{"compound": "trigonal ErAcNpO6", "space_group": "P-31c", "method": "DFT (r2SCAN)", "splitting between the top valence band and the next same-spin band [eV]": 0.00, "energy offset to the valence-band maximum of the other spin channel [eV]": 0.70}
{"compound": "orthorhombic CaLaCr2O6", "space_group": "Pmn2_1", "method": "r2SCAN+U", "splitting between the top valence band and the next same-spin band [eV]": 0.00}
{"compound": "trigonal MnInPaO6", "space_group": "P312", "method": "r2SCAN+U", "splitting between the top valence band and the next same-spin band [eV]": 0.12}
{"compound": "rhombohedral Tl2CoGeO6", "space_group": "R3", "method": "r2SCAN+U", "splitting between the top valence band and the next same-spin band [eV]": 0.10}